DFT results

DFT (PBEsol) gives Al diffusion along the Si-terminated 3C-SiC(111)/Cu(111) coincidence interface (near-coincidence 13:9 cell, rotated through 13.9°, SiC layer under -1.4% and -1.4% in-plane strain) (remark: the same calculation in r2SCAN missed its lab check; an idealized interface) a migration energy of the Al–vacancy pair on Cu sites along [1̄01] of 0.74 eV and a migration energy of the Al–vacancy pair on Cu sites along [12̄1] of 0.74 eV.